Q: What does r²SCAN give for silicon carbide (F4̄3m) (pure shear stress on the (111) plane in the [1̄1̄2] direction)?
A: The interatomic distance of the most elongated Si-C neighbor pair at 32.4% applied shear strain is 2.090 Å, the interatomic distance of the most elongated Si-C neighbor pair at 33.2% applied shear strain is 2.117 Å and the interatomic distance of the most elongated Si-C neighbor pair at 35% applied shear strain is 2.192 Å.